DFT results

We ran r2SCAN on AgGaSe2 in I-42d (on the lattice of AgGaS2) and found that its mean nearest-neighbour distance is 2.370 Å and its ⟨dNN⟩ (Se site, 4-fold coordination) is 2.416 Å.
We ran PBEsol on MoZrN2 in P-6m2, no. 187 (in the HfZrN2 lattice) and found that its mean nearest-neighbour distance is 2.243 Å and its ⟨dNN⟩ (Mo site, 6-fold coordination) is 2.220 Å.
We ran PBEsol on calcite-type FeCO3 (+2% biaxial strain parallel to (11-20), zero out-of-plane strain) and found that its mean nearest-neighbour distance is 1.460 Å, its min. C–1NN distance is 1.294 Å and its first-shell C bond distance (max.) is 1.295 Å.
When RbYOTe in Pmm2 (-2.25% biaxial strain in the (001) plane, other dimensions held) is calculated with PBEsol, the mean nearest-neighbour distance is 2.502 Å, the min. Y–1NN distance is 2.122 Å and the first-shell Y bond distance (max.) is 2.122 Å.
We ran PBEsol on ordered PtNiSi0.5Ge1.5 in Pm, no. 6 (strained +2.25% in shear between [001] and [010]) and found that its mean nearest-neighbour distance is 2.375 Å, its min. Ni–1NN distance is 2.337 Å and its first-shell Ni bond distance (max.) is 3.053 Å.
We ran r2SCAN on Ta2W3CN4 in P-6m2, no. 187 (+2% biaxial strain parallel to (11-20), zero out-of-plane strain) and found that its mean nearest-neighbour distance is 2.207 Å, its min. Ta–1NN distance is 2.235 Å and its first-shell Ta bond distance (max.) is 2.371 Å.
When ordered Sc0.5Al0.5N in Cm, no. 8 (in the InAlN2 lattice) is calculated with PBEsol, the mean nearest-neighbour distance is 1.975 Å and the ⟨dNN⟩ (Sc site, 4-fold coordination) is 2.093 Å.
When Sc2CS in R3m, no. 160 (in the In2CS lattice) is calculated with PBEsol, the mean nearest-neighbour distance is 2.230 Å and the mean distance between the Sc site and its first-shell neighbors is 2.224 Å.
When tetradymite-type Sb2SeTe2 in R-3m, no. 166 (+1.6% biaxial strain parallel to (0001), zero out-of-plane strain) is calculated with PBE+D3(BJ), the mean nearest-neighbour distance is 3.006 Å, the min. Se–1NN distance is 3.016 Å and the first-shell Se bond distance (max.) is 3.016 Å.
When Fe3Co3Si2 in R3m (-4.5% biaxial strain in the (0001) plane, other dimensions held) is calculated with PBEsol, the mean nearest-neighbour distance is 2.305 Å, the min. Si–1NN distance is 2.298 Å and the first-shell Si bond distance (max.) is 2.435 Å.
We ran PBEsol on WTa2 in I4/mmm, no. 139 (in the WMo2 lattice) and found that its mean nearest-neighbour distance is 2.697 Å and its ⟨dNN⟩ (Ta site, 8-fold coordination) is 2.730 Å.
We ran PBE on InScN2 in P4/mmm (on the lattice of YScN2) and found that its mean nearest-neighbour distance is 2.360 Å and its ⟨dNN⟩ (In site, 6-fold coordination) is 2.365 Å.
We ran PBEsol on MoFe2B4 in Immm, no. 71 (uniaxial strain ∥ [001]: +1.5%, transverse dimensions constant) and found that its mean nearest-neighbour distance is 1.947 Å, its min. Mo–1NN distance is 2.328 Å and its first-shell Mo bond distance (max.) is 2.474 Å.
When V2CN in P4/mmm, no. 123 (-2.4% biaxial strain parallel to (110), zero out-of-plane strain) is calculated with PBE, the mean nearest-neighbour distance is 2.019 Å, the min. N–1NN distance is 2.019 Å and the first-shell N bond distance (max.) is 2.068 Å.
We ran PBEsol on GdRu4Ga8 in I4/mmm, no. 139 (+3% biaxial strain parallel to (001), zero out-of-plane strain) and found that its mean nearest-neighbour distance is 2.671 Å, its min. Ru–1NN distance is 2.606 Å and its first-shell Ru bond distance (max.) is 2.765 Å.
We ran r2SCAN on Sn6SSe3Te2 in C2/m, no. 12 (in the Ge6SSe3Te2 lattice) and found that its mean nearest-neighbour distance is 2.806 Å and its ⟨dNN⟩ (Sn site, 6-fold coordination) is 2.863 Å.
We ran PBEsol on CeC3O6H3 in R3m, no. 160 (+2% biaxial strain parallel to (0001), zero out-of-plane strain) and found that its mean nearest-neighbour distance is 1.295 Å, its min. C–1NN distance is 1.114 Å and its first-shell C bond distance (max.) is 1.114 Å.
When GaAl2N3 in P6_3mc, no. 186 (strained +3.6% in shear between [1-100] and [0001]) is calculated with PBE, the mean nearest-neighbour distance is 1.915 Å, the min. N–1NN distance is 1.907 Å and the first-shell N bond distance (max.) is 1.989 Å.
We ran PBEsol on FeNiB in Ima2, no. 46 (+3.6% biaxial strain parallel to (001), zero out-of-plane strain) and found that its mean nearest-neighbour distance is 2.149 Å, its min. Fe–1NN distance is 2.164 Å and its first-shell Fe bond distance (max.) is 2.804 Å.
When ordered Ta0.5Nb0.5N in P-6m2, no. 187 (+3% biaxial strain parallel to (11-20), zero out-of-plane strain) is calculated with PBE, the mean nearest-neighbour distance is 2.250 Å, the min. N–1NN distance is 2.246 Å and the first-shell N bond distance (max.) is 2.290 Å.
When ScBN2 in Pmm2, no. 25 (in the AlBN2 lattice) is calculated with rev-vdW-DF2, the mean nearest-neighbour distance is 1.515 Å and the ⟨dNN⟩ (Sc site, 3-fold coordination) is 1.851 Å.
When ordered Al0.75Ga0.25Sb0.5As0.5 in Cmm2, no. 35 (+3.6% biaxial strain parallel to (001), zero out-of-plane strain) is calculated with PBEsol, the mean nearest-neighbour distance is 2.592 Å, the min. Sb–1NN distance is 2.675 Å and the first-shell Sb bond distance (max.) is 2.690 Å.
When ordered W0.5Mo0.5Se2 in P-3m1, no. 164 (+4.5% biaxial strain parallel to (0001), zero out-of-plane strain) is calculated with PBE+D3(BJ), the mean nearest-neighbour distance is 2.565 Å, the min. W–1NN distance is 2.568 Å and the first-shell W bond distance (max.) is 2.568 Å.
We ran PBEsol on TaNb2N3 in Amm2, no. 38 (uniaxial strain ∥ [100]: +1.5%, transverse dimensions constant) and found that its mean nearest-neighbour distance is 2.224 Å, its min. N–1NN distance is 2.214 Å and its first-shell N bond distance (max.) is 2.247 Å.